First-principles data

Q: What does r2SCAN give for MoNiAsO (Pmmn)?
A: The mean Bader charge (Mo) is 1.53 e, the mean Bader charge (Ni) is 0.02 e, the mean Bader charge (As) is -0.47 e and the mean Bader charge (O) is -1.08 e.

Task: estimate the HSE06 + spin-orbit coupling result for AlMnSi (Pnma, orthorhombic).
Answer: undoped conductivity over relaxation time (900 K) 0.00010 ×10¹⁸ per Ω m s

Q: What does r2SCAN give for amorphous nickel-hafnium-aluminum (52 at.% Ni, 35 at.% Hf and 13 at.% Al) (remark: a learned potential made the glass; the density missed its lab check)?
A: The Young's modulus is 95.186 GPa, the mean coordination by solid-angle shells is 12.023 and the mean bond length by solid-angle shells is 2.786 Å.

Task: estimate the r²SCAN + spin-orbit coupling result for MnZr3B7 (Cmcm, orthorhombic).
Answer: orbital moments (spins along a, Mn) 0.032 μB and orbital moments (spins along b, Mn) 0.011 μB

Task: estimate the r2SCAN result for SrPd(SeO3)2 (C2/c).
Answer: rms displacement at 298 K (Se, a) 0.109 Å, rms displacement at 298 K (Se, b) 0.097 Å, rms displacement at 298 K (Se, c) 0.099 Å, rms displacement at 298 K (O, a) 0.143 Å, rms displacement at 298 K (O, b) 0.111 Å and rms displacement at 298 K (O, c) 0.113 Å

Q: What does r2SCAN give for the 197Au Mössbauer resonance in 2H-gold?
A: The quadrupole splitting (Au) is 0.18 mm/s, the field gradient Vzz (Au) is 1.73 ×10²¹ V/m² and the field gradient's asymmetry (Au) is 0.18.

Task: estimate the r2SCAN result for IrCoHf2 (P4/mmm, tetragonal).
Answer: field gradient Vzz (Hf) -0.81 ×10²¹ V/m², quadrupole coupling size (Hf) 65.9 MHz and highest NQR line (Hf) 14.1 MHz

Task: estimate the r2SCAN result for AgCa4 (I-42d, tetragonal).
Answer: states at the Fermi level 0.78 per eV per atom

Task: estimate the r²SCAN+rVV10 result for HgPbTl2O2 (P2_1/m, monoclinic).
Answer: field gradient Vzz (Hg) -4.90 ×10²¹ V/m², field gradient's asymmetry (Hg) 0.79, quadrupole coupling size (Hg) 45.9 MHz and highest NQR line (Hg) 25.2 MHz

Task: estimate the r²SCAN + spin-orbit coupling result for LaZrNi10 (Pmmm).
Answer: magnetic anisotropy constant 0.094 MJ/m³, magnetic anisotropy energy 0.0093 meV per magnetic atom, magnetic anisotropy field 0.97 T, magnetic hardness parameter 1.41 and bound on the energy product 12 kJ/m³

Q: What does HSE06 + spin-orbit coupling give for electrons in the conduction band of AACH (Pnma, orthorhombic)?
A: The Seebeck coefficient at 300 K (doping 1e+21 per cm³) is -37 μV/K.

Q: What does HSE06 + spin-orbit coupling give for holes in SrCa2PN (P4/mmm)?
A: The Seebeck coefficient at 600 K (doping 1e+18 per cm³) is 492 μV/K, the Seebeck coefficient at 600 K (doping 1e+19 per cm³) is 301 μV/K, the Seebeck coefficient at 600 K (doping 1e+20 per cm³) is 155 μV/K and the Seebeck coefficient at 600 K (doping 1e+21 per cm³) is 62 μV/K.

Task: estimate the r²SCAN+rVV10 result for AlLiP2S6 (C2/c, monoclinic).
Answer: rms displacement at 298 K (Li, a) 0.142 Å, rms displacement at 298 K (Li, b) 0.134 Å, rms displacement at 298 K (Li, c) 0.214 Å, rms displacement at 298 K (Al, a) 0.094 Å, rms displacement at 298 K (Al, b) 0.090 Å and rms displacement at 298 K (Al, c) 0.126 Å

Q: What does r2SCAN give for a neutral Si vacancy in BaHfSi3O9 (P-6c2) (Si-rich)?
A: The formation energy is 13.26 eV.

Q: What does r²SCAN+rVV10 with HSE06 band edges give for a fluorine self-interstitial (F_i) in SbOF3 (P-1, triclinic) (reservoirs: phases into which the host would decompose)?
A: The formation energy with Fermi level at valence band top (charge +1) is 0.58 eV.

Task: estimate the r2SCAN result for the 197Au Mössbauer resonance in AuRh4Sc5 (P4/mmm, tetragonal).
Answer: quadrupole splitting (Au) 0.21 mm/s, field gradient Vzz (Au) 2.02 ×10²¹ V/m² and field gradient's asymmetry (Au) 0.00